Formula & Symmetry & System & Functional & Ionization potential [eV] \\
\hline
AgAlO2 & Pna21 & (100) surface, 10.7 Å film & HSE06 hybrid DFT & 6.08 \\